Within DFT (r2SCAN), Ta2MoPt (space group P4/mmm, no. 123) is found to have a K_0 of 253 GPa.